Within r2SCAN on HSE06 geometries, substitutional N on the O site in IGZO (space group No. 10) (Ga and Zn ordered in rows, charge 0, spin 1/2, on the O site with 2 Ga and 2 Zn at a mean 2.03 Å, about Cs symmetry, nucleus: Zn with 4 O at 1.95 to 1.99 Å, 2.5 Å from the atom with the most spin) is found to have a quadrupole coupling eQVzz/h of ⁶⁷Zn of -6.07 MHz and a net spin on the atom (in its Voronoi cell) of 0.022 electrons.

A Zn monovacancy in zincite (zinc oxide) (charge +1, spin 3/2, about C3v symmetry, nucleus: Zn with 4 O at 1.96 to 1.98 Å, 4.84 Å from the atom with the most spin, mean of 6 alike) was studied in DD-PBE0 on HSE06 geometries (remark: the sign means little, as η is near 1), where its quadrupole coupling eQVzz/h of ⁶⁷Zn equals 2.58 MHz.